DFT results

With transition-state theory on r2SCAN+rVV10, we obtain for acetylacetone (enol) adsorbed on bare Co(0001) surface (0.84 nm² slab cell, gas phase at 10 Pa) a log10 of the equilibrium fractional coverage by the intact molecule, ignoring reactions (250 °C) of -2.0.
With harmonic transition-state theory on r2SCAN+rVV10//rev-vdW-DF2, we obtain for the O-transfer step from adsorbed CF2O to the Ir(211) surface, CF2O* → CF2* + O* (remark: the same calculation in rev-vdW-DF2 missed its lab check on barriers) a log10 of the forward rate constant in s⁻¹ (200 °C) of 4.0, a log10 of the forward rate constant in s⁻¹ (300 °C) of 5.5, a log10 of the forward rate constant in s⁻¹ (400 °C) of 6.6, a log10 of the backward rate constant in s⁻¹ (300 °C, per site at unit coverages) of 0.0 and a log10 of the reaction probability per collision from the gas (300 °C) of -0.3.
With PBEsol ΔSCF on r2SCAN geometries, we obtain for a N interstitial paired with a native C interstitial (N_{i}–C_{i}) in 4H-SiC (4H polytype, charge -1, on the C site with 4 Si at 1.89 Å, atom: N with 1 C at 1.45 Å and 2 Si at 1.65 to 1.71 Å, part of the defect) (remark: such values missed their lab check) a core-level N 1s binding-energy shift (relative to N on C's site at charge +1) of -2.59 eV.
Calculations on the silicon nitride wet-etch step in which aqueous HF with H3PO4 breaks the Si-N bond of the model cluster Si(NHSiH3)2F-NHSiH3 (microsolvated by 3 additional H2O, c(preassociated etchant) = 1 mol/L, associative path) with ωB97M-V/SMD//B3LYP-D4 (remark: this method missed its lab check) yield a Gibbs energy of the reactant complex relative to the separated reactants (25 °C) of 22.2 kJ/mol, a Gibbs energy of the first transition state relative to the separated reactants (Si-F forms and H transfer, 25 °C) of 41.6 kJ/mol, a Gibbs energy of the first intermediate relative to the separated reactants (adduct, 25 °C) of -11.4 kJ/mol, a Gibbs energy of the second transition state relative to the separated reactants (2 H transfers, 25 °C) of 10.1 kJ/mol, a Gibbs energy of the second intermediate relative to the separated reactants (adduct, 25 °C) of -1.8 kJ/mol and a Gibbs energy of the third transition state relative to the separated reactants (Si-O forms, 25 °C) of 9.9 kJ/mol.
With r2SCAN, we obtain for layered hexagonal Ga0.75Sc0.25N alloyed with Gd (12.5% of the cation sublattice), flat layers imposed (unstressed, disorder represented by a single Ga30Sc12Gd6N48 quasirandom cell) (remark: not checked against measurements) an energy relative to the wurtzite phase of 209.7 meV per formula unit.
Calculations on gaseous SbCl2(SH) (name: dichloro(sulfanyl)antimony) with r2SCAN-D4//ωB97X-D3(BJ) (remark: not checked against measurements) yield a vertical ionization energy of 9.81 eV, an adiabatic ionization energy of 9.41 eV, a vertical electron affinity of 0.49 eV, an adiabatic electron affinity of 1.96 eV and an anion vertical detachment energy of 3.11 eV.
Calculations on Al substituting for Ru at the metastable form of the coincidence interface of RuAl(110) with O-terminated α-quartz SiO2(0001) (1 antisite/1.26 nm², 10:6 surface-cell match, twist angle 0°, strain in SiO2 of 1.1% and -1%) with r2SCAN (remark: this method missed its lab check; an idealized interface, with no sites tried inside the SiO2; the partner has distorted; the clean interface may be only metastable; may not be fully relaxed; the host has moments that may be an artifact; the interface was relaxed in a higher electronic state; the conductor would break within itself first; the fracture surfaces are metastable; the bare oxygen-rich face may have a lower form) yield a Rice-Wang change in the work of separation per antisite atom (negative if embrittling) (antisite atom on the RuAl fracture surface) of 0.83 eV and a change in the work of separation per area (antisite atom on the RuAl fracture surface) of 0.11 J/m².
Calculations on Li2Pd3B [P4_332] (structure optimized with r2SCAN) with HSE06 + Boltzmann transport with a constant mean free path (remark: the same calculation in r2SCAN missed its lab check) yield an apparent carrier density from the size of the mean Hall coefficient at 295 K of 0.882 ×10²² cm⁻³ and a Hall mobility at 295 K per nm of mean free path of 2.97 cm²/(V s).
With r2SCAN on HSE06 geometries, we obtain for Li replacing In (Li_{In}) in bixbyite In2O3 [Ia-3] (charge -1, spin 1/2, on the In site with 6 O at a mean 2.19 Å, about C1 symmetry, nucleus: O with 4 In at 2.16 to 2.28 Å, 2.64 Å from the atom with the most spin) (remark: this charge is never the stable one; in a test radical the isotropic part was over 25% off the all-electron value) an isotropic ¹⁷O hyperfine coupling a of -18.7 MHz and an axial ¹⁷O hyperfine coupling b (A∥ = a + 2b) of -19.4 MHz.
Calculations on Sb replacing Ga (Sb_{Ga}) in wurtzite GaN [P6_3mc] (total spin moment of 1 μB in the +1 charge state and 0 μB in the 0 charge state) with HSE06 yield a mass-weighted displacement ΔQ between the charge states (+1/0) of 3.81 amu^½ Å and a largest displacement of an atom between the charge states (+1/0) of 0.66 Å.
Calculations on La- and Ta-codoped o-HfO2 (Pca2₁), La at 6.25% and Ta at 6.25% of the cation sublattice (unstressed, disorder represented by a single Hf28La2Ta2O64 quasirandom cell) with HSE06 yield a mean static permittivity (at fixed strain) of 22.8, a static permittivity along the long axis a (at fixed strain) of 19.8, a static permittivity along b (at fixed strain) of 25.1 and a static permittivity along the polar axis c (at fixed strain) of 23.5.
With LDA, we obtain for rutile TiO2 with 1 Pb_Ti and 1 V_O per 8-f.u. cell (Cm symmetry, lowest in energy of the configurations tested, zero-stress cell, axes as in ideal rutile (a ≤ b), single domain at constant strain and 0 K) (remark: the same calculation in r2SCAN+rVV10 missed its lab check; the rutile cell is partly reconstructed; the cell is polar, so this may be a frozen ferroelectric's response; undoped rutile TiO2 comes out much too soft) a lowest principal static permittivity of 48.5, a middle principal static permittivity of 51.8 and a highest principal static permittivity of 63.7.
Calculations on the gas-phase reaction Se(NiPr2)2 → Se(NHiPr)(NiPr2) + propene with PBE0-D3(BJ) (remark: not checked against measurements) yield an activation enthalpy at 298 K (one step) of 257.6 kJ/mol and an activation entropy at 298 K and 1 bar (one step) of -10 J/(mol K).
With r2SCAN + harmonic transition-state theory, we obtain for an O vacancy near the interface of amorphous SiO2 on amorphous InGaZnO4 (1.3 Å into the amorphous InGaZnO4 from interface 1, total charge +2, reaction: H in the O vacancy + H on a nearby anion → the vacancy + H2) (remark: one path at one site in one model; only H's modes are counted; no tunnelling; not checked against measurements) a kinetic isotope effect on the forward rate, hydrogen over deuterium (at 125 °C) of 2.5, a kinetic isotope effect on the forward rate, hydrogen over deuterium (at 400 °C) of 1.9, a kinetic isotope effect on the reverse rate, hydrogen over deuterium (at 125 °C) of 1.9 and a kinetic isotope effect on the reverse rate, hydrogen over deuterium (at 400 °C) of 1.8.
Calculations on rutile TiO2 with 4 F_O and 1 V_Ti per 8-f.u. cell (lowest arrangement found, stress-free, space group C2/m, the ideal rutile cell's axes a ≤ b, single domain at 0 K and fixed strain) with r2SCAN+rVV10 with PBEsol's Born charges and ε∞ (remark: this method missed its lab check; undoped rutile TiO2 comes out much too soft) yield a lowest principal static permittivity of 49.2, a middle principal static permittivity of 59.7 and a highest principal static permittivity of 117.
Calculations on F on C's site in B4C [Cm] (on the 2a site with 4 B neighbours at a mean 1.56 Å, in the growth that favours it most, with chemical potentials relative to the elements of -4 eV for F and -0.55 eV for C) with r2SCAN with HSE06 band edges (remark: not checked against measurements) yield a formation energy with Fermi level at valence band top (charge +2) of 3.09 eV, a formation energy with Fermi level at valence band top (charge +1) of 2.94 eV, a formation energy with Fermi level at valence band top (charge 0) of 4.79 eV, a formation energy with Fermi level at valence band top (charge -1) of 6.60 eV and a formation energy with Fermi level in mid gap of 4.70 eV.
With LAK on r2SCAN geometries, we obtain for a Ga atom (neighbours O at 1.88, 1.91, 1.97 and 2.35 Å; H at 1.54 Å; nearest metal Ga at 3.08 Å; 1.54 Å from the defect) at an O vacancy holding one H (charge -1; as H on metal; the missing O was bonded to 3 Ga; nearest metals Ga at 1.7 Å, Ga at 1.9 Å, Ga at 2.3 Å, Ga at 3.4 Å and Ga at 3.6 Å) in amorphous Ga2O3 (remark: such values missed their lab check; a learned potential made the glass; metals trap two of the electrons, and in HSE06 such forms are almost never as stable as charge +1; the sign means little, as η is near 1) a quadrupole coupling C_Q of ⁷¹Ga of -32.3 MHz and a field-gradient asymmetry η of 0.91.
With LAK on r2SCAN geometries, we obtain for F-43m GaAs containing 3.4×10²⁰ cm⁻³ of Te_As defects (1.56% of As sites) (without spin-orbit coupling, periodic arrangement of neutral dopant atoms, undoped bulk r2SCAN cell dimensions) (remark: the same calculation in HSE06 missed its lab check) a rise of the absorption edge (undoped host with as many electrons in rigid bands) of 0.524 eV, an optical effective mass (undoped host with as many electrons in rigid bands) of 0.191 m_e and a unscreened plasma energy (undoped host with as many electrons in rigid bands) of 1.58 eV.
With rev-vdW-DF2, we obtain for the band of the antisymmetric C-H stretch of CH2 bonded to C and S (mixed with the antisymmetric C-H stretch of CH3 bonded to C; one mode per cell) at the reacting site after the step EtSH → SEt* + H* (EtSH dissociates at a bond to H) on bare Ru(0001) surface (1.0 nm² supercell) (remark: such values missed their lab check in r2SCAN+rVV10; the product may have lower forms) a harmonic wavenumber of 3025 cm-1.
With PBE0-D3(BJ)/SMD//B3LYP-D4, we obtain for the breaking of the In-Sb bond in a cluster model of InSb, InCl2(H2O)-SbH2, on reaction with HCl in the aqueous phase (3 additional explicit water molecules, 1 M preassociated etchant, incoming ligand binds to the metal first) (remark: this method missed its lab check; the change with temperature is unreliable; the metal has fewer neighbors than in many solids, so may react far more easily than its film; the metal may hold too few waters; ωB97M-V's barriers on metals are below measured ones) a log10 of the Eyring rate per bond in s⁻¹ (80 °C, 1 mol/L of preassociated etchant) of 1.3.
Calculations on the gas-phase dissociative electron attachment e⁻ + TaH2Cl3 → TaH2Cl2 + Cl⁻ with B2GP-PLYP-D3(BJ)//ωB97X-D3(BJ) (remark: not checked against measurements) yield a thermochemical threshold energy at 0 K of 0.72 eV.
With PBEsol, we obtain for vacancy-mediated Zn diffusion on the Al sublattice in Al [Fm-3m] (path: the lowest for long-range travel) (remark: a rival form or path lies close; this method missed its lab check) a migration volume (positive if pressure raises the barrier) of 2.8 Å³, a slope of the migration barrier with tensile biaxial strain in the (111) plane (minimum over orientations) of -22 meV/%, a slope of the migration barrier with tensile biaxial strain in the (111) plane (maximum over orientations) of -2 meV/%, a slope of the migration barrier with tensile strain under uniaxial stress along [100] (minimum over orientations) of -40 meV/% and a slope of the migration barrier with tensile strain under uniaxial stress along [100] (maximum over orientations) of 13 meV/%.
With r2SCAN+rVV10, we obtain for the reaction Si-C + HF → Si-F + H-C of one molecule with one Si-C bond in a-SiCN:H with 39 at.% H (modeled as Si36N22C28H54) (reaction product from one 1.92 Å bond picked for low TS energy, with 2 N and 2 C on the attacked Si and 1 H and 3 Si on the leaving C, whose other bonds made 93°, 102° and 146° with the reacting bond) (remark: the glass is a bond-switching model) a distance from the attacked Si to the leaving C of 3.06 Å, a distance from the attacked Si to the molecule's F of 1.62 Å, a distance from the molecule's F to the transferred H of 1.88 Å and a distance from the leaving C to the transferred H of 1.09 Å.
With detailed balance with unit sticking on r2SCAN+rVV10//rev-vdW-DF2, we obtain for the Si-terminated TiSi(210) slab with C2H4 adsorbed (bulk axes b < c < a) (remark: the same calculation in rev-vdW-DF2 missed its lab check on binding energies) a log10 of the desorption rate constant in s⁻¹ (200 °C) of 7.8, a log10 of the desorption rate constant in s⁻¹ (300 °C) of 9.3 and a log10 of the desorption rate constant in s⁻¹ (400 °C) of 10.4.